Simulation summary

Within SevenNet-l3i5 (machine-learned potential), a neutral Sn vacancy (site 1 of 2) in HfSn2PtS8 (P3m1) (36-atom cell, from the pure elements) (remark: doubtful: it includes the strain energy of another functional's geometry) is found to have a defect formation energy of 3.05 eV. A neutral Nb-on-Sc antisite in Sc2NbZn (P4/mmm) (32-atom cell, from the pure elements) was studied in GGA-PBEsol, where its defect formation energy equals 0.59 eV. A neutral missing Na atom (VNa) in NaCaCoH6 (F-43m, No. 216) (36-atom cell, from the pure elements) was studied in N12, where its defect formation energy equals 3.26 eV. Within r²SCAN, a neutral missing N atom (VN) (next to 3 Al and 1 Sc) in ScAlN2 (R3m, No. 160) (32-atom cell, from the pure elements) is found to have a defect formation energy of 4.76 eV.